Simulation summary

DFT (r2SCAN) gives ScMo2B6 (P6/mmm) an electronic density of states near the Fermi level (within about 0.2 eV) of 0.423 states/eV per atom.
hybrid DFT (HSE06) gives tetragonal AlGa2Zr (P4/mmm) (at the lattice parameters of ZrZnGa2) an electronic density of states near the Fermi level (within about 0.2 eV) of 0.413 states/eV per atom and a mean magnitude of the group velocity on the Fermi surface of 7.796 10⁵ m/s.
DFT-LDA predicts that cubic Ba2O6ScSn (Fm-3m) has an electronic density of states near the Fermi level (within about 0.2 eV) of 0.789 states/eV per atom.
HISS gives L12 NbRh3 (-1% isotropic strain within the (111) plane) an electronic density of states near the Fermi level (within about 0.2 eV) of 0.312 states/eV per atom, a mean magnitude of the group velocity on the Fermi surface of 7.510 10⁵ m/s, a strain energy per atom of 6.071 meV/atom and an average in-plane stress (tensile positive) of -7.111 GPa.
DFT (r2SCAN) gives 1T-SiTe2 (P-3m1) (-1% uniaxial strain along [11-20]) an electronic density of states near the Fermi level (within about 0.2 eV) of 0.393 states/eV per atom and a mean magnitude of the group velocity on the Fermi surface of 5.201 10⁵ m/s.
DFT (r2SCAN) predicts that trigonal AlCo2Ge2 (P-3m1) (-1% isotropic strain within the (0001) plane) has an electronic density of states near the Fermi level (within about 0.2 eV) of 0.358 states/eV per atom, a strain energy per atom of 2.077 meV/atom and an average in-plane stress (tensile positive) of -2.559 GPa.
rev-vdW-DF2 predicts that cubic As3BN4 (P-43m) (at the lattice parameters of In3BN4) has an electronic density of states near the Fermi level (within about 0.2 eV) of 0.615 states/eV per atom.
DFT (PBEsol) predicts that orthorhombic NiGe (Pnma) (+3% uniaxial strain along [010], other dimensions held) has an electronic density of states near the Fermi level (within about 0.2 eV) of 0.316 states/eV per atom and a σ_uniaxial (tensile > 0) of 5.897 GPa.
MS-PBEl predicts that Sn7Si (R3m) (+1.5% biaxial strain in the (11-20) plane) has an electronic density of states near the Fermi level (within about 0.2 eV) of 0.068 states/eV per atom.
rVV10 gives Ga2As2STe5 (R3m) an electronic density of states near the Fermi level (within about 0.2 eV) of 0.332 states/eV per atom.
OFR2 predicts that cubic AgAl (P213) has an electronic density of states near the Fermi level (within about 0.2 eV) of 0.212 states/eV per atom.
DFT (PBEsol) gives monoclinic ordered Sn0.5Ge0.5 (Cm) an electronic density of states near the Fermi level (within about 0.2 eV) of 0.410 states/eV per atom and a mean magnitude of the group velocity on the Fermi surface of 6.131 10⁵ m/s.
DFT (PBEsol) gives orthorhombic SSeSn3 (Cmcm) an electronic density of states near the Fermi level (within about 0.2 eV) of 0.333 states/eV per atom.
HISS predicts that orthorhombic Ta5V (Cmmm) (+2.25% biaxial (010) strain at constant perpendicular cell length) has an electronic density of states near the Fermi level (within about 0.2 eV) of 0.965 states/eV per atom, a strain energy per atom of 24.97 meV/atom and an average in-plane stress (tensile positive) of 9.431 GPa.
DFT (r2SCAN) gives tetragonal Ru4Si3Zr (P4/mmm) (at the lattice parameters of ZrRu4Al3) an electronic density of states near the Fermi level (within about 0.2 eV) of 0.185 states/eV per atom.
hybrid DFT (HSE06) gives Hf3STe5 (P3m1) an electronic density of states near the Fermi level (within about 0.2 eV) of 0.102 states/eV per atom.